{"compound": "HfTiO4", "space_group": "Cmmm, #65", "method": "hybrid DFT (HSE06)", "theoretical E_g (direct) [eV]": 3.95, "mass density [g/cm3]": 7.04, "signed distance to the hull of all other phases (positive above) [meV/atom]": 68, "experimental value": "HfTiO4 (Pbcn): density = 7.21 g/cm³"}
{"compound": "HfMoGe", "space_group": "Pnma, #62", "method": "DFT (r2SCAN)", "E_form [eV atom⁻¹]": -0.59}
{"compound": "InGaGeS", "space_group": "I212121, #24", "method": "hybrid DFT (HSE06)", "theoretical E_g (direct) [eV]": 0.94, "theoretical electronic band gap E_g with SOC included [eV]": 0.87}
{"compound": "Hf2CuN", "space_group": "Cmcm, #63", "system": "(150) facet", "method": "DFT (r2SCAN)", "surface energy [J/m^2]": 1.76}